DFT results

## half-reaction [VOF2(H2O)3]⁺(aq) + e⁻ → [VOF2(H2O)3](aq)
ωB97M-V/C-PCM//B3LYP-D4 with no outer waters and a literature proton hydration energy results
remark: the same calculation in ωB97M-V/SMD missed its lab check
standard redox potential (vs. SHE): 2.07 V

## surface reaction NbI5(ads) + SiCl3(ads) → NbI4(ads) + SiCl3I(ads) on Si-terminated NbSi2(10-12)
harmonic transition-state theory on r²SCAN+rVV10//rev-vdW-DF2 results
remark: the same calculation in rev-vdW-DF2 missed its lab check on barriers; the surface itself rearranges; further bonds break past the saddle
300 °C reverse rate constant per site at unit coverages, log10(k/s⁻¹): 4.5

## amorphous In-Ga mixed oxide with a molar In-to-Ga ratio of 3:1, In atom (with a share of the trapped electrons; neighbours O at 2.06, 2.13, 2.23 and 2.27 Å; nearest metal In at 2.71 Å; 2.03 Å from the defect) at an O vacancy holding one H (charge -1; as H on metal; the missing O was bonded to 2 In and 1 Ga; nearest metals In at 2.0 Å, In at 2.0 Å, In at 3.4 Å, In at 3.4 Å and In at 3.5 Å)
DFT-r2SCAN results
remark: such values missed their lab check, which had only other elements; a learned potential made the glass; metals trap two of the electrons, and in HSE06 such forms are almost never as stable as charge +1
QCC C_Q for In-115: 324 MHz
quadrupole asymmetry parameter η: 0.83

## gaseous AsH2(NCO)
PBE0-D3(BJ) results
As-H bond distance, center to ligand: 1.522 Å
As-N bond distance, center to ligand: 1.851 Å
q(As) of the central atom, IAO: 0.43 e
Bader charge of the central As atom: 1.14 e

## amorphous InGaZnO4, Zn atom (bonded to 4 O; 3.40 Å from the defect) at interstitial H (charge -1; as H on metal; nearest metals Ga at 1.6 Å, Ga at 2.1 Å, Zn at 3.3 Å, In at 3.3 Å and Ga at 3.3 Å)
DFT-r2SCAN results
remark: not checked against measurements; a learned potential made the glass; usually not the lowest form at this charge; without the cell's charged background, about 0.2 eV higher per unit of positive charge; with the core hole its sign may differ
ΔE_B(Zn 1s, initial state) with respect to the pristine-film Zn average: -0.41 eV
Zn 1s BE shift (initial state only, same atom, defective minus pristine): -0.04 eV

## gaseous PH2(SMe), name: (methanethiolato)phosphine
ωB97X-D3(BJ) results
Hirshfeld charge on P: 0.05 e
q_Hirshfeld of each terminal H on the central P: -0.01 e
Hirshfeld charge on the methanethiolato ligand: -0.04 e

## Y2O3 (bixbyite), (111) surface, no adsorbates, reaction Y* + 3 H(Me2amd)(g) → Y vacancy holding 3 H + Y(Me2amd)3(g) (Me2amd = N,N'-dimethylacetamidinate) at a top Y atom (originally bonded to 5 O), 1.94 nm² supercell
r²SCAN+rVV10 results
remark: this method missed its lab check on which materials etch
energy of the overall reaction per atom removed: 0.78 eV

## hfac ligand transfer from SiH2OC(CF3)(CHC(CF3)(O))* to the Ru(0001) surface to give SiH2*, hfac: hexafluoroacetylacetonate
harmonic transition-state theory on optB88-vdW//rev-vdW-DF2 results
remark: the same calculation in rev-vdW-DF2 missed its lab check on barriers
log10 k_f(200 °C) in s⁻¹: 9.3
log10 k_f(300 °C) in s⁻¹: 10.0
log10 k_f(400 °C) in s⁻¹: 10.5
300 °C reverse rate constant per site at unit coverages, log10(k/s⁻¹): 9.3

## molybdenum [No. 229], interstitial hydrogen at a coherent (112) twin boundary
RPBE on r²SCAN geometries results
remark: not checked against measurements
ΔE_seg, most favourable site in the fault, negative values favouring segregation: -0.514 eV

## reaction of [Ru(H2O)6]²⁺ with C3H3N2⁻ in water to give [Ru(C3H4N2)(OH)(H2O)4]⁺ and H2O, ligand, in any protonation state: pyrazole
PBE0-D3(BJ)/SMD//B3LYP-D4 with no outer waters results
remark: the same calculation in ωB97M-V/SMD missed its lab check; the method's mean absolute error on like measurements is 8.8 log units
log10 of the association constant at 25 °C: 21.2

## orthorhombic Hf0.5Zr0.5O2 sandwiched between W(001) electrodes with 6.0 additional O atoms/nm², O atom (bonded to 2 Hf at 2.06 to 2.21 Å and 2 Zr at 2.22 to 2.66 Å; 2.1 Å from the defect's centre; 4.0 Å into the orthorhombic Hf0.5Zr0.5O2 from the electrode's outer plane that the polarization points away from) at an O vacancy (3.9 Å into the orthorhombic Hf0.5Zr0.5O2 from the electrode's outer plane that the polarization points away from) in a stack
LAK ΔSCF on r²SCAN geometries results
remark: atoms' shifts narrowly missed their lab check; one small model of the interface; the stack has a lower, rebuilt form; includes a wider rearrangement of the stack; the shift's zero is unsure by a few tenths of an eV
core-level O 1s binding-energy shift (relative to the mean line 3 to 5.5 Å from the metal in the orthorhombic Hf0.5Zr0.5O2 without the defect): 0.20 eV

## HF2⁻-induced rupture of the Si–C bond of Si(OH)F2-CH2SiH3 (a molecular model of SiC or SiCO) in aqueous media, associative pathway, 3 additional explicit waters, etchant concentration 1 mol/L
ωB97M-V/C-PCM//B3LYP-D4 results
remark: this method missed its lab check; the change with temperature is unreliable; B3LYP-D4 and ωB97M-V disagree, so the saddle may be misplaced
decadic logarithm of the Eyring–Polanyi rate per bond in s⁻¹ at 80 °C with etchant at 1 mol dm⁻³: -5.4

## amorphous indium gallium zinc oxide with an atomic ratio of In:Ga:Zn = 10:1:1, O atom (bonded to 3 In and 1 Zn; 3.85 Å from the defect) at an O vacancy holding one H (charge -1; as H on metal; the missing O was bonded to 4 In; nearest metals In at 1.7 Å, In at 1.9 Å, In at 2.2 Å, In at 3.1 Å and In at 3.7 Å)
LAK on r²SCAN geometries results
remark: such values missed their lab check; a learned potential made the glass; it may ionize in a larger cell; metals trap two of the electrons, and in HSE06 such forms are almost never as stable as charge +1
C_Q(¹⁷O): -2.67 MHz

## Al adatom on Al/Ta-terminated D022 Al3Ta(112), unreconstructed surface
RPBE + transition-state theory with r²SCAN vibrations results
remark: the same calculation in r2SCAN missed its lab check on pure metals' adatoms; uses lower magnetic states in which it wasn't relaxed
log10 D_defect (cm²/s) at 300 °C, ∥ [11-1]: -3.8
log10 of the surface-layer thickness–diffusivity product for mass transport (δD, cm^3 s^-1), 100 °C, along [11-1], at exact stoichiometry: -20.1
log10 of the surface-layer thickness–diffusivity product for mass transport (δD, cm^3 s^-1), 300 °C, along [11-1], at exact stoichiometry: -16.5
log10 of the surface-layer thickness–diffusivity product for mass transport (δD, cm^3 s^-1), 400 °C, along [11-1], at exact stoichiometry: -15.5

## formation of CCCC* and adsorbed atomic carbon from CCCCC* on silicon-terminated PtSi(011) in the b < a < c cell setting
rev-vdW-DF2 results
remark: a much lower path may exist
C–C distance at the transition state (breaking bond): 1.95 Å
magnitude of the TS imaginary frequency with the slab atoms held fixed: 381 cm⁻¹
net Bader charge of the adsorbate at the transition state: -2.86 e
ZPE(TS) − ZPE(reactant state): -0.07 eV

## (010) surface of β-Ga2O3, hydroxylated with 5.8 terminal and 5.8 bridging OH groups per nm², following replacement of 8.7 of these groups per nm² with chlorine atoms, reaction OH(surface) + 1/2 Cl2(g) → Cl(surface) + 1/2 O2(g) + 1/2 H2(g), 1.37 nm² supercell
rev-vdW-DF2//r²SCAN+rVV10 results
remark: not checked against measurements; a rebuilt layer, which a real surface needn't reach
mean reaction energy between zero coverage and this coverage: 1.42 eV

## intermediate in the gas-phase ligand-exchange reaction Rh(CH2CHCH2)(CO)2 + Al(CH3)3 → Rh(CH3)(CO)2 + Al(CH2CHCH2)(CH3)2, singlet state, old and new bonds both present
ωB97X-D3(BJ) results
entropy change from the isolated reactants at 298 K and 1 bar: -189.5 J/(mol K)
additional inter-reactant Rh–Al bond distance: 2.70 Å
Rh-Al Mayer bond order (extra bond between the reactants): 0.22
q_Hirshfeld (first reactant fragment): 0.17 e

## gas-phase reaction Co(Me-amd)2 → CoH(Me-amd) + CH3NC(CH3)NCH2, Me-amd: N,N'-dimethylacetamidinate
transition-state theory on ωB97M(2)//ωB97M-V with Lindemann falloff results
remark: the same calculation in ωB97M-V missed its lab check on main-group rates; the saddle lies below the separated products; a ground state's spin is unsure; a bond opens before this saddle, over an unknown barrier
common logarithm of an upper bound to k in s⁻¹ at 300 °C, N2 bath gas at 100 Pa: -4.6

## reaction CO* → C* + O* on Al-terminated θ-CuAl2(001) precovered with 10.9 O per nm², supercell area of 1.46 nm²
optB88-vdW//rev-vdW-DF2 results
remark: the same calculation in rev-vdW-DF2 missed its lab check on clean surfaces' barriers; the layer has a lower arrangement that the search missed; the saddle has no imaginary mode on a rigid slab; the surface itself rearranges; the layer rearranges into a higher form than its reference, and a lower one may exist; may include a further rebuilding of the surface; any barrier to entering the layer is left out; the saddle is mainly another motion than the bond's breaking
transition-state level on the energy profile, with the gas-phase reactant as zero: -0.56 eV

## elementary step CH2OH* → HCHO* + H* on the Si-terminated (011) surface of MnP-type RhSi (axes b < a < c)
RPBE//rev-vdW-DF2 results
reaction barrier measured from the adsorbed reactant: 0.84 eV

## gaseous ZnCl(py), name: chloro(pyridine)zinc
ωB97M-V//ωB97X-D3(BJ) results
remark: not checked against measurements
adiabatic ionization energy (AIE): 5.57 eV

## Al6Re [No. 63]
r²SCAN + Boltzmann transport results
remark: this method missed its lab check
λ_a at 295 K, electron mean free path from (ρλ)_a/ρ_ph,a: 6.27 nm
b-axis electron mean free path at 295 K, ρλ/ρ_ph: 6.53 nm
electron mean free path λ along c at 295 K, from the ρλ product and the phonon-limited resistivity: 5.02 nm
current-weighted electron MFP along a at 295 K: 6.87 nm
current-weighted electron mean free path along the b axis at 295 K: 7.44 nm
c-axis electron mean free path at 295 K (current-weighted average): 5.91 nm

## elemental silicon-I, calcium interstitial defect (Ca_i), charge +1, spin 1/2, about C3v symmetry, nucleus: Si with 4 Si at 2.35 to 2.36 Å, 8.07 Å from the atom with the most spin, mean of 6 alike
DFT-HSE06 results
remark: probably depends on the cell's size; the isotropic part lacks core polarization
eigenvalue of A(²⁹Si) closest to zero: -13.9 MHz
intermediate-magnitude principal value of the ²⁹Si hyperfine tensor: -14.0 MHz
largest-magnitude principal component of A(²⁹Si): -14.4 MHz

## gas-phase dissociation Sn(iPr)(NMe2)2 → Sn(NMe2)2 + iPr
ωB97M-V//ωB97X-D3(BJ) results
remark: not checked against measurements
bond dissociation energy (BDE) at 0 K: 0.65 eV